First-principles data

Formula  Space group  System  Method  Remark  Result
CaClMgSb  R-3m  -  PET-OMAD-S+D3(BJ) (machine-learned potential)  -  lowest optical phonon at the zone centre (negative if imaginary) 66.31 cm⁻¹
LiS<sub>3</sub>Ta  R3c  -  DFT-PBEsol  -  lowest optical phonon at the zone centre (negative if imaginary) -42.98 cm⁻¹
MgCd4Se2Te3  R3m  at 6 GPa  PET-OMat-S (machine-learned potential)  without LO-TO splitting  highest zone-center phonon 307 cm⁻¹
BeHg<sub>3</sub>S<sub>4</sub>  P-43m  -  PET-OMAD-S (machine-learned potential)  -  mean lattice thermal conductivity at 300 K 1.163 W/(m K); mean lattice thermal conductivity at 300 K with a single isotope of each element 1.164 W/(m K)
CuTiZn  P6<sub>3</sub>/mmc  -  DFT-PBEsol  -  density of states within about 0.2 eV of the Fermi level 0.653 states/eV per atom; Drude plasma energy (mean over directions) 3.887 eV; Drude plasma energy (in the basal plane) 3.370 eV; Drude plasma energy (along c) 4.756 eV; resistivity times mean free path, ρλ (mean over directions) 12.34 10⁻¹⁶ Ω m²; resistivity times mean free path, ρλ (in the basal plane) 15.38 10⁻¹⁶ Ω m²
Ge<sub>2</sub>TaTi<sub>3</sub>  I4mm  -  r2SCAN+D3(BJ)-ATM  -  density of states within about 0.2 eV of the Fermi level 0.688 states/eV per atom
AlB<sub>2</sub>N<sub>3</sub>  I-4m2  pressurized to 3 GPa  optPBE-vdW  -  computed smallest direct gap 3.792 eV
Hf2ZrCN2  P3m1  -  SevenNet-l3i5 (machine-learned potential)  -  bulk modulus 246 GPa